Calculated properties

At the transition-state theory on r²SCAN+rVV10 with PBEsol's prefactor level, Ni/Zr(0001) (single adatom, B step, triangular microfacet) (remark: this method missed its lab check on barriers; the adatom is metastable, as it's lower once it enters or rearranges the surface; the slab's magnetism may be an artefact; the prefactor is assumed, and may be tenfold off) shows a rate constant k(25 °C) per path for descent of the step by the exchange mechanism of 2.4e+07 s⁻¹, a rate constant k(100 °C) per path for descent of the step by the exchange mechanism of 2.6e+08 s⁻¹, a rate constant k(250 °C) per path for descent of the step by the exchange mechanism of 4e+09 s⁻¹ and a rate constant k(400 °C) per path for descent of the step by the exchange mechanism of 1.8e+10 s⁻¹.

At the transition-state theory on r²SCAN+rVV10 level, the Hf monomer at an A step (square microfacet) on Ag(111) (remark: this method missed its lab check on barriers; the adatom is metastable, as it's lower once it enters or rearranges the surface; the prefactor is assumed, and may be tenfold off; only a scale, as the barrier is under 3 kT) shows a rate constant k(25 °C) per path for descent of the step by the exchange mechanism of 8.6e+11 s⁻¹, a rate constant k(100 °C) per path for descent of the step by the exchange mechanism of 9.4e+11 s⁻¹, a rate constant k(250 °C) per path for descent of the step by the exchange mechanism of 1e+12 s⁻¹ and a rate constant k(400 °C) per path for descent of the step by the exchange mechanism of 1.1e+12 s⁻¹.

According to transition-state theory on RPBE with PBEsol's prefactor, a single Ir adatom at an A-type step on Ir(111) with Co in every other edge site (remark: the same calculation in r2SCAN+rVV10 missed its lab check on barriers; the adatom is metastable, as it's lower once it enters or rearranges the surface; the added element's arrangement is assumed; the prefactor is assumed, and may be tenfold off) has a rate constant k(25 °C) per path for descent of the step by the exchange mechanism of 5e+08 s⁻¹, a rate constant k(100 °C) per path for descent of the step by the exchange mechanism of 2.8e+09 s⁻¹ and a rate constant k(250 °C) per path for descent of the step by the exchange mechanism of 2e+10 s⁻¹.

At the transition-state theory on RPBE with r²SCAN+rVV10's prefactor level, a single Sn adatom at a close-packed step of Au(100) (remark: the same calculation in r2SCAN+rVV10 missed its lab check on barriers; the prefactor is assumed, and may be tenfold off) shows a rate constant k(25 °C) per path for descent of the step by the exchange mechanism of 7600 s⁻¹, a rate constant k(100 °C) per path for descent of the step by the exchange mechanism of 380000 s⁻¹, a rate constant k(250 °C) per path for descent of the step by the exchange mechanism of 3.3e+07 s⁻¹ and a rate constant k(400 °C) per path for descent of the step by the exchange mechanism of 3.9e+08 s⁻¹.

According to transition-state theory on r²SCAN+rVV10, a single Zr adatom at a close-packed step of Cu(100) (remark: this method missed its lab check on barriers; the adatom is metastable, as it's lower once it enters or rearranges the surface; the prefactor is assumed, and may be tenfold off) has a rate constant k(25 °C) per path for descent of the step by the exchange mechanism of 2.8e+07 s⁻¹, a rate constant k(100 °C) per path for descent of the step by the exchange mechanism of 2.8e+08 s⁻¹, a rate constant k(250 °C) per path for descent of the step by the exchange mechanism of 4e+09 s⁻¹ and a rate constant k(400 °C) per path for descent of the step by the exchange mechanism of 1.7e+10 s⁻¹.

According to transition-state theory on r²SCAN+rVV10, a single Hf adatom at a close-packed step of Mo(110) (remark: this method missed its lab check on barriers; the program warned about an electronic state; the slab's magnetism may be an artefact; the prefactor is assumed, and may be tenfold off) has a rate constant k(25 °C) per path for descent of the step by the exchange mechanism of 5.4e-05 s⁻¹, a rate constant k(100 °C) per path for descent of the step by the exchange mechanism of 0.10 s⁻¹, a rate constant k(250 °C) per path for descent of the step by the exchange mechanism of 590 s⁻¹ and a rate constant k(400 °C) per path for descent of the step by the exchange mechanism of 70000 s⁻¹.

At the transition-state theory on r²SCAN+rVV10 level, Re/Re(0001), single adatom at a B-type step (remark: this method missed its lab check on barriers; the prefactor is assumed, and may be tenfold off) shows a rate constant k(25 °C) per path for descent of the step by the exchange mechanism of 0.066 s⁻¹, a rate constant k(100 °C) per path for descent of the step by the exchange mechanism of 35 s⁻¹, a rate constant k(250 °C) per path for descent of the step by the exchange mechanism of 45000 s⁻¹ and a rate constant k(400 °C) per path for descent of the step by the exchange mechanism of 2.4e+06 s⁻¹.